Calculated properties

## the reaction Ru(acac)2(CO)* → Ru(acac)2* + CO* on Ru/Si-terminated CsCl-type RuSi(110), acac: acetylacetonate
r²SCAN+rVV10//rev-vdW-DF2 results
remark: this method puts whole depositions too far uphill
ΔE$_{rxn}$ (species adsorbed separately): -0.25 eV

## BH$_2$OH* fragmentation step giving BH$_2$* + OH* on an Mo(110) slab
RPBE//rev-vdW-DF2 results
remark: not checked against measurements
ΔE$_{rxn}$ (species adsorbed separately): -0.16 eV

## reaction Al(acac)(CH3)* → Al(acac)* + CH3* on Al/Sc-terminated Al3Sc(111), acac: acetylacetonate
optB88-vdW//rev-vdW-DF2 results
remark: this method puts whole depositions too far uphill
ΔE$_{rxn}$ (species adsorbed separately): 0.61 eV

## amorphous SiN:H containing 20 at.% hydrogen (modeled as Si$_{44}$N$_{62}$H$_{26}$), reaction Si-N + HF → Si-F + H-N of one molecule with one Si-N bond, attack on the Si of one SiN4 unit, at a 1.86 Å bond selected for a low-lying product, leaving N shared by 3 Si at 120° and 128° to that bond
r²SCAN on r²SCAN+rVV10 geometries results
remark: the same calculation in r2SCAN+rVV10 missed its lab check on reaction energies; the glass is a bond-switching model
reaction energy ΔE referenced to the isolated molecule and the bare glass, negative if favorable: -1.83 eV

## ZnF_ads → Zn_ads + F_ads on the (111) surface of iridium
r²SCAN+rVV10//rev-vdW-DF2 results
remark: this method puts whole depositions too far uphill
ΔE$_{rxn}$ (species adsorbed separately): 0.79 eV

## reaction CHCHC(O)CHCC* + O* → CCHC(O)CHCC* + OH* on the Rh(211) surface
rev-vdW-DF2 results
remark: not checked against measurements
ΔE$_{rxn}$ (species adsorbed separately): -0.37 eV

## the reaction SiN(CH3)2* + H* → HN(CH3)2* + Si* on Si/Ti-terminated C54-TiSi2(131) (axes a < b < c)
optB88-vdW//rev-vdW-DF2 results
remark: not checked against measurements
ΔE$_{rxn}$ (species adsorbed separately): -0.17 eV

## amorphous SiO$_2$ surface bearing 4.1 OH groups per nm², reaction [C4H10O3P]* + Ru(tmm)(CO)3 → [C4H10O3P]Ru(tmm)(CO)2* + CO (Ru(tmm)(CO)3 = tricarbonyl(trimethylenemethane)ruthenium) at a full inhibitor layer of butylphosphonic acid (bound by BuPO3H2 + OH* → PC4H10O3* + H2O; 3.4 per nm²), surface cell area 1.45 nm²
r²SCAN+rVV10 results
remark: not checked against measurements; one patch of a glass that a learned potential made; the slab has a lower form
final-state energy with products adsorbed, relative to reactants at infinite separation: 0.57 eV
reaction energy to the fully separated products, referenced to the separated reactants: 0.86 eV

## a-WO$_3$ surface (4.1 OH nm⁻²) representing the native oxide of tungsten, reaction O-H* + RuCpEt(CO)2 → O-Ru(C5H5)(CO)2* + C2H6 (RuCpEt(CO)2 = dicarbonyl(cyclopentadienyl)(ethyl)ruthenium), surface cell area 1.46 nm²
r²SCAN+rVV10 results
remark: not checked against measurements; one patch of a glass that a learned potential made
final-state energy with products adsorbed, relative to reactants at infinite separation: -1.84 eV
reaction energy to the fully separated products, referenced to the separated reactants: -1.54 eV
reaction energy for desorption of the gaseous product: 0.30 eV

## the reaction H2* → 2 H* on Ru(0001) precovered with 1.3 dmpd per nm², 1.59 nm² cell, dmpd: 2,4-dimethylpentadienyl
RPBE//rev-vdW-DF2 results
remark: not checked against measurements
ΔE$_{rxn}$ (species adsorbed separately): -0.53 eV

## amorphous Si$_3$N$_4$ with surface densities of 4.3 NH$_2$ and 4.3 NH per nm², reaction N-H* + butanal → N-(butanal·H)*, surface cell area 1.16 nm²
HSE06-D3(BJ)//r²SCAN+rVV10 results
remark: not checked against measurements; includes a surface proton's move; its edge-sharing tetrahedra may be unusually reactive; one patch of a glass that a learned potential made; the slab has a lower form
adsorbed-product state energy with respect to the isolated reactants (with annealing of the surface): -0.32 eV

## elementary step CH$_3$NHCHCH$_2$* → CH$_3$NHCHCH* + H* at the Co/Si-terminated (100) surface of CoSi
RPBE//rev-vdW-DF2 results
remark: not checked against measurements
ΔE$_{rxn}$ (species adsorbed separately): 0.35 eV

## H-Si(111) surface with each top Si atom singly terminated, etch step (*Si)GeH2(OH) → *SiH + GeH(OH)(g) (GeH(OH) leaving), cell area 1.15 nm²
RPBE//r²SCAN+rVV10 results
remark: r2SCAN+rVV10 missed its lab check on desorption
ΔE$_r$ (final state: separated products): 0.78 eV
energy required to desorb the volatile reaction product: -0.19 eV

## hydrogenated amorphous silicon carbonitride (a-SiCN:H, 21 at.% H, Si$_{46}$N$_{32}$C$_{26}$H$_{28}$ cell), reaction Si-C + NH3 → Si-NH2 + H-C of one molecule with one Si-C bond, scission of a representative 1.9 Å bond, with 2 N and 2 C around the attacked silicon and 2 H and 2 Si around the leaving carbon, whose other bonds lie 107°, 110° and 112° from it
r²SCAN on r²SCAN+rVV10 geometries results
remark: the same calculation in r2SCAN+rVV10 missed its lab check on reaction energies; the glass is a bond-switching model; this glass's gap and easiest reactions may be those of defects
reaction energy ΔE referenced to the isolated molecule and the bare glass, negative if favorable: 0.68 eV

## bare W(110), reaction MoCl5 → MoCl4* + Cl* at a full inhibitor layer of butanethiol (bound by BuSH → C4H9* + S* + ½ H2; 2.7 per nm²), 1.48 nm² cell
optB88-vdW//r²SCAN+rVV10 results
remark: not checked against measurements; the inhibitors move aside, over an unknown barrier
final-state energy with products adsorbed, relative to reactants at infinite separation: -4.56 eV

## the reaction CHCNH2* → CCNH2* + H* on Ni/Si-terminated NiSi(111)
optB88-vdW//rev-vdW-DF2 results
remark: not checked against measurements
ΔE$_{rxn}$ (species adsorbed separately): 0.32 eV